First-principles data

pseudocubic Si3P4 (P-43m)
functional: HSE06+SOC
S_undoped(600 K) with DOS scattering: -586 μV/K
S_undoped(900 K) with DOS scattering: -435 μV/K

InSnSbSe (R3m)
functional: r2SCAN+SOC
remark: The undoped crystal's own electrons and holes change the coefficient by 10 μV/K or more up to 10²⁰ per cm³ at 300 K, up to 10²⁰ at 600 K and up to 10²¹ at 900 K, and the second set's often at heavier doping and lower temperature too. Those values hang on the overlap, and on giving electrons and holes the same relaxation time. r2SCAN can close a real gap. HSE06 gives these bands no gap
S_undoped(300 K) with DOS scattering: -51 μV/K
S_undoped(600 K) with DOS scattering: -58 μV/K
S_undoped(900 K) with DOS scattering: -48 μV/K

Rb2SiAs2 (Ibam)
functional: HSE06+SOC
S_undoped(900 K) with DOS scattering: 77 μV/K

HfNi3 (R-3m)
functional: HSE06+SOC
S_undoped(300 K) with DOS scattering: 52 μV/K
S_undoped(600 K) with DOS scattering: 108 μV/K
S_undoped(900 K) with DOS scattering: 109 μV/K

ZnAlSbTe (R3m)
functional: HSE06+SOC
S_undoped(900 K) with DOS scattering: -377 μV/K

CaZnSbF (P4/nmm)
functional: r2SCAN+SOC
remark: The undoped crystal's own electrons and holes change the coefficient by 10 μV/K or more up to 10¹⁹ per cm³ at 600 K and up to 10¹⁹ at 900 K, and the second set's often at heavier doping and lower temperature too. Those values, of which some even have their sign reversed, hang on the gap, and on giving electrons and holes the same relaxation time. r2SCAN usually makes a gap too narrow. HSE06 gives these bands a gap of 0.76 eV
S_undoped(300 K) with DOS scattering: -526 μV/K
S_undoped(600 K) with DOS scattering: -326 μV/K
S_undoped(900 K) with DOS scattering: -246 μV/K

wurtzite-stannite Cu2ZnSnS4
functional: HSE06+SOC
S_undoped(900 K) with DOS scattering: -682 μV/K

WAlB (Cmcm)
functional: r2SCAN+SOC
remark: The undoped crystal's own electrons and holes change the coefficient by 10 μV/K or more up to 10²¹ per cm³ at 300 K, up to 10²¹ at 600 K and up to 10²¹ at 900 K, and the second set's often at heavier doping and lower temperature too. Those values, of which some even have their sign reversed, hang on the overlap, and on giving electrons and holes the same relaxation time. r2SCAN can close a real gap. HSE06 gives these bands no gap
S_undoped(300 K) with DOS scattering: 7 μV/K
S_undoped(600 K) with DOS scattering: 10 μV/K
S_undoped(900 K) with DOS scattering: 9 μV/K

Janus SnSeS (P3m1)
functional: r2SCAN+SOC
remark: The undoped crystal's own electrons and holes change the coefficient by 10 μV/K or more up to 10¹⁸ per cm³ at 900 K, and the second set's often at heavier doping and lower temperature too. Those values hang on the gap, and on giving electrons and holes the same relaxation time. r2SCAN usually makes a gap too narrow. HSE06 gives these bands a gap of 1.48 eV
S_undoped(600 K) with DOS scattering: -708 μV/K
S_undoped(900 K) with DOS scattering: -571 μV/K

Zr2Ni2InBi (I-42d)
functional: r2SCAN+SOC
remark: The undoped crystal's own electrons and holes change the coefficient by 10 μV/K or more up to 10¹⁹ per cm³ at 600 K and up to 10²⁰ at 900 K, and the second set's often at heavier doping and lower temperature too. Those values, of which some even have their sign reversed, hang on the gap, and on giving electrons and holes the same relaxation time. HSE06 gives these bands a gap of 0.50 eV
S_undoped(300 K) with DOS scattering: -586 μV/K
S_undoped(600 K) with DOS scattering: -356 μV/K
S_undoped(900 K) with DOS scattering: -282 μV/K

Sc2Te3 (Fddd)
functional: r2SCAN+SOC
remark: The undoped crystal's own electrons and holes change the coefficient by 10 μV/K or more up to 10¹⁹ per cm³ at 300 K, up to 10²⁰ at 600 K and up to 10²⁰ at 900 K, and the second set's often at heavier doping and lower temperature too. Those values, of which some even have their sign reversed, hang on the overlap, and on giving electrons and holes the same relaxation time. r2SCAN can close a real gap. HSE06 gives these bands a gap of 0.26 eV
S_undoped(300 K) with DOS scattering: 73 μV/K
S_undoped(600 K) with DOS scattering: 66 μV/K
S_undoped(900 K) with DOS scattering: 60 μV/K

MgIn2Te2Se2 (C2)
functional: HSE06+SOC
S_undoped(900 K) with DOS scattering: -950 μV/K

BiZnO3 (R3)
functional: r2SCAN+SOC
remark: The undoped crystal's own electrons and holes change the coefficient by 10 μV/K or more up to 10¹⁸ per cm³ at 600 K and up to 10¹⁹ at 900 K, and the second set's often at heavier doping and lower temperature too. Those values, of which some even have their sign reversed, hang on the gap, and on giving electrons and holes the same relaxation time. r2SCAN usually makes a gap too narrow. HSE06 gives these bands a gap of 1.46 eV
S_undoped(600 K) with DOS scattering: -651 μV/K
S_undoped(900 K) with DOS scattering: -446 μV/K

Sc2Se3 (R-3)
functional: r2SCAN+SOC
remark: The undoped crystal's own electrons and holes change the coefficient by 10 μV/K or more up to 10¹⁸ per cm³ at 900 K, and the second set's often at heavier doping and lower temperature too. Those values hang on the gap, and on giving electrons and holes the same relaxation time. r2SCAN usually makes a gap too narrow. HSE06 gives these bands a gap of 1.68 eV
S_undoped(600 K) with DOS scattering: 923 μV/K
S_undoped(900 K) with DOS scattering: 610 μV/K

HgGeTe (P3m1)
functional: r2SCAN+SOC
remark: The undoped crystal's own electrons and holes change the coefficient by 10 μV/K or more up to 10²¹ per cm³ at 300 K, up to 10²¹ at 600 K and up to 10²¹ at 900 K, and the second set's often at heavier doping and lower temperature too. Those values, of which some even have their sign reversed, hang on the overlap, and on giving electrons and holes the same relaxation time. r2SCAN can close a real gap. HSE06 gives these bands no gap
S_undoped(300 K) with DOS scattering: -6 μV/K
S_undoped(600 K) with DOS scattering: -9 μV/K
S_undoped(900 K) with DOS scattering: -12 μV/K

Sr3Si2As4 (C2/c)
functional: r2SCAN+SOC
remark: The undoped crystal's own electrons and holes change the coefficient by 10 μV/K or more up to 10¹⁸ per cm³ at 900 K, and the second set's often at heavier doping and lower temperature too. Those values hang on the gap, and on giving electrons and holes the same relaxation time. r2SCAN usually makes a gap too narrow. HSE06 gives these bands a gap of 1.47 eV
S_undoped(600 K) with DOS scattering: -749 μV/K
S_undoped(900 K) with DOS scattering: -575 μV/K

ZnAlAsS (R3m)
functional: r2SCAN+SOC
S_undoped(900 K) with DOS scattering: -935 μV/K

BaCu2GeS4 (P3_121)
functional: r2SCAN+SOC
S_undoped(900 K) with DOS scattering: -735 μV/K

CdSbP (C2)
functional: r2SCAN+SOC
remark: The undoped crystal's own electrons and holes change the coefficient by 10 μV/K or more up to 10¹⁸ per cm³ at 600 K and up to 10¹⁹ at 900 K, and the second set's often at heavier doping and lower temperature too. Those values hang on the gap, and on giving electrons and holes the same relaxation time. r2SCAN usually makes a gap too narrow. HSE06 gives these bands a gap of 0.69 eV
S_undoped(300 K) with DOS scattering: -285 μV/K
S_undoped(600 K) with DOS scattering: -256 μV/K
S_undoped(900 K) with DOS scattering: -220 μV/K

Bi2SeS2 (Immm)
functional: HSE06+SOC
S_undoped(300 K) with DOS scattering: -25 μV/K
S_undoped(600 K) with DOS scattering: -92 μV/K
S_undoped(900 K) with DOS scattering: -121 μV/K

Ru2VGa (Fm-3m)
functional: r2SCAN+SOC
remark: The undoped crystal's own electrons and holes change the coefficient by 10 μV/K or more up to 10²¹ per cm³ at 300 K, up to 10²¹ at 600 K and up to 10²¹ at 900 K, and the second set's often at heavier doping and lower temperature too. Those values hang on the overlap, and on giving electrons and holes the same relaxation time. HSE06 gives these bands no gap
S_undoped(300 K) with DOS scattering: 11 μV/K
S_undoped(600 K) with DOS scattering: 22 μV/K
S_undoped(900 K) with DOS scattering: 32 μV/K

LaCuS2 (P2_1/c)
functional: r2SCAN+SOC
S_undoped(900 K) with DOS scattering: -9 μV/K

La4O4Se3 (Amm2)
functional: r2SCAN+SOC
S_undoped(900 K) with DOS scattering: -819 μV/K

BeCdSi2As4 (I-4)
functional: HSE06+SOC
S_undoped(900 K) with DOS scattering: 271 μV/K

CaAuSb (P6_3/mmc)
functional: r2SCAN+SOC
remark: The undoped crystal's own electrons and holes change the coefficient by 10 μV/K or more up to 10²⁰ per cm³ at 300 K, up to 10²⁰ at 600 K and up to 10²⁰ at 900 K, and the second set's often at heavier doping and lower temperature too. Those values, of which some even have their sign reversed, hang on the overlap, and on giving electrons and holes the same relaxation time. r2SCAN can close a real gap
S_undoped(300 K) with DOS scattering: 20 μV/K
S_undoped(600 K) with DOS scattering: 32 μV/K
S_undoped(900 K) with DOS scattering: 32 μV/K

SrCdGe (Pnma)
functional: r2SCAN+SOC
remark: The undoped crystal's own electrons and holes change the coefficient by 10 μV/K or more up to 10²⁰ per cm³ at 300 K, up to 10²⁰ at 600 K and up to 10²¹ at 900 K, and the second set's often at heavier doping and lower temperature too. Those values, of which some even have their sign reversed, hang on the overlap, and on giving electrons and holes the same relaxation time. r2SCAN can close a real gap. HSE06 gives these bands no gap
S_undoped(300 K) with DOS scattering: 21 μV/K
S_undoped(600 K) with DOS scattering: 24 μV/K
S_undoped(900 K) with DOS scattering: 20 μV/K

Mg4GeSi (P4/mmm)
functional: HSE06+SOC
S_undoped(300 K) with DOS scattering: -611 μV/K
S_undoped(600 K) with DOS scattering: -308 μV/K
S_undoped(900 K) with DOS scattering: -202 μV/K

La3MoN5 (I4/mcm)
functional: r2SCAN+SOC
remark: The undoped crystal's own electrons and holes change the coefficient by 10 μV/K or more up to 10¹⁹ per cm³ at 900 K, and the second set's often at heavier doping and lower temperature too. Those values hang on the gap, and on giving electrons and holes the same relaxation time. r2SCAN usually makes a gap too narrow. HSE06 gives these bands a gap of 1.48 eV
S_undoped(600 K) with DOS scattering: -8 μV/K
S_undoped(900 K) with DOS scattering: 74 μV/K

BaZrN2 (P4/nmm)
functional: r2SCAN+SOC
S_undoped(900 K) with DOS scattering: -749 μV/K

WMo2Te6 (P3m1)
functional: HSE06+SOC
S_undoped(600 K) with DOS scattering: 671 μV/K
S_undoped(900 K) with DOS scattering: 451 μV/K

Bi2Sn3Te2S4 (R-3m)
functional: HSE06+SOC
S_undoped(300 K) with DOS scattering: -202 μV/K
S_undoped(600 K) with DOS scattering: -117 μV/K
S_undoped(900 K) with DOS scattering: -87 μV/K

Ag2BeSnS4 (I-42m)
functional: HSE06+SOC
S_undoped(900 K) with DOS scattering: -791 μV/K